First-principles data

With HSE06-D3(BJ)//r²SCAN+rVV10, we obtain for the etch step (*N)2(*NH)ZrF + HF(g) + H2O(g) → (*N)2ZrF2···*NH2 + H2O(g) (HF adding across the Zr-N back bond (to *NH), with H2O as the proton's relay; Zr in place of the reacting Si atom; the site also has a dative bond to *NH) on β-Si3N4(0001) with 6.0 NH2 and 6.0 NH per nm² (1.50 nm² cell) (remark: not checked against measurements) a co-adsorption energy of both molecules before reaction (negative if bound) of -1.17 eV, a reaction energy (from the separated reactants to the separated products) of -1.57 eV, a reaction energy (from the separated reactants to the adsorbed products, before desorption) of -1.84 eV and a desorption energy of the gaseous product of 0.27 eV.

Calculations on the etch step (*Ge)2(*GeH)GeH + HF(g) + H2O(g) → (*Ge)2(*GeH)GeF + H2(g) + H2O(g) (HF replacing H, with H2O as the proton's relay) on H-terminated Ge(100)-(2×1) (one H per dimer atom) (lateral cell size: 1.28 nm²) with rev-vdW-DF2//r²SCAN+rVV10 (remark: not checked against measurements) yield a co-adsorption energy of both molecules before reaction (negative if bound) of -0.74 eV, a reaction energy (from the separated reactants to the separated products) of -0.40 eV, a reaction energy (from the separated reactants to the adsorbed products, before desorption) of -0.88 eV and a desorption energy of both gaseous products of 0.48 eV.

With HSE06-D3(BJ)//r²SCAN+rVV10, we obtain for the etch step (*Si)GeHF2 + HF(g) + H2O(g) → *SiH + GeHF3(g) + H2O(g) (HF breaking the last Ge-Si back bond, with H2O as the proton's relay) on hydrogen-terminated silicon (111) with one Si-H bond per top-layer atom (lateral cell size: 1.15 nm²) (remark: not checked against measurements) a co-adsorption energy of both molecules before reaction (negative if bound) of -0.82 eV, a reaction energy (from the separated reactants to the separated products) of 0.12 eV, a reaction energy (from the separated reactants to the adsorbed products, before desorption) of -0.27 eV and a desorption energy of both gaseous products of 0.39 eV.

With RPBE//r²SCAN+rVV10, we obtain for the etch step *HfF2 + *O + HF(g) + HF(g) → *HfF2-F + *O-H + HF(g) (HF splitting its H-F bond over HfF2 and O, with a second HF as the proton's relay) on fluorinated monoclinic HfO2(001), with 7.6 bridging F per nm² (in-plane supercell area: 1.06 nm2) (remark: not checked against measurements; the surface is metastable, as it has a lower form) a co-adsorption energy of both molecules before reaction (negative if bound) of -0.69 eV, a reaction energy (from the separated reactants to the separated products) of -0.98 eV, a reaction energy (from the separated reactants to the adsorbed products, before desorption) of -1.31 eV and a desorption energy of the gaseous product of 0.33 eV.

With r²SCAN+rVV10, we obtain for the etch step (*C)3Si(OH) + HF(g) + HF(g) → (*C)2SiF(OH) + *CH + HF(g) (HF breaking the Si-C back bond, with a second HF as the proton's relay) on OH-terminated 4H-SiC(0001) (one OH per surface Si atom) (lateral cell size: 0.98 nm²) (remark: not checked against measurements; on the hexagonally stacked one of this polytype's two terraces) a co-adsorption energy of both molecules before reaction (negative if bound) of -1.11 eV, a reaction energy (from the separated reactants to the separated products) of 1.42 eV, a reaction energy (from the separated reactants to the separated products, at the best site found) of 1.32 eV, a reaction energy (from the separated reactants to the adsorbed products, before desorption) of 0.93 eV and a desorption energy of the gaseous product of 0.49 eV.

With r²SCAN+rVV10, we obtain for the etch step *Al + *NH2 + HF(g) + H2O(g) → *Al-F + H2O(g) + NH3(g) (HF turning NH2 into NH3, with H2O as the proton's relay) on AlN(0001), with NH2 on three in four of the top Al atoms and NH3 on the rest (1.00 nm² cell) (remark: not checked against measurements; the polar slab has an unscreened field) a co-adsorption energy of both molecules before reaction (negative if bound) of -1.13 eV, a reaction energy (from the separated reactants to the separated products) of -1.71 eV and a reaction energy (from the separated reactants to the adsorbed products, before desorption) of 0.14 eV.

With HSE06-D3(BJ)//r²SCAN+rVV10 with a ωB97M-V cluster correction, we obtain for the etch step (*O)3SiH + HF(g) + H2O(g) → (*O)2SiHF + *OH + H2O(g) (HF breaking the Si-O back bond, with H2O as the proton's relay) on (101) surface of α-cristobalite SiO2 with a single-silanol density of 4.9 nm⁻² (lateral cell size: 1.63 nm²) (remark: not checked against measurements) a co-adsorption energy of both molecules before reaction (negative if bound) of -1.24 eV, a reaction energy (from the separated reactants to the separated products) of 0.05 eV and a reaction energy (from the separated reactants to the adsorbed products, before desorption) of -0.43 eV.

Calculations on the etch step (*Ge)(*GeH)(*Si)SiF + HF(g) + H2O(g) → (*Ge)(*Si)SiF2 + *GeH2 + H2O(g) (HF breaking the Si-Ge dimer bond, with H2O as the proton's relay) on Si0.5Ge0.5(100)-(2×1) surface, each dimer atom capped by one H (bonded neighbors of one Si in the initial state: F (1.61 Å), Si (2.36 Å), Ge (2.39 Å), Ge (2.45 Å), lateral cell area 1.22 nm²) with ωB97M-V//r²SCAN+rVV10 (remark: not checked against measurements; one random arrangement of the alloy) yield a co-adsorption energy of both molecules before reaction (negative if bound) of -0.85 eV, a reaction energy (from the separated reactants to the separated products) of -1.57 eV, a reaction energy (from the separated reactants to the adsorbed products, before desorption) of -1.78 eV and a desorption energy of the gaseous product of 0.22 eV.